DFT-r2SCAN gives Li2ZrN2 (P-3m1) an E_f of -1.31 eV/atom.
HSEsol predicts that Cd8InAl7Sb8Te8 (P1) has an E_f of -0.38 eV/atom.
DFT-r2SCAN gives SrSi7As10 (P1) an E_f of -0.23 eV/atom.
r2SCAN+rVV10 predicts that Cu16Hg7RhSi8Te24S8 (Cm) has an E_f of -0.19 eV/atom.
DFT-HSE06 predicts that Cu2MgSiTeSe3 (Pmn21) has an E_f of -0.60 eV/atom.
DFT-r2SCAN predicts that Np2IrZnGe2 (Pmc21) has an E_f of -0.64 eV/atom.
DFT-PBEsol predicts that TbNiGe2 (Cmcm) has an E_f of -0.79 eV/atom.
r2SCAN+rVV10 gives Ra4GeSiSe8 (Pmc21) an E_f of -1.60 eV/atom.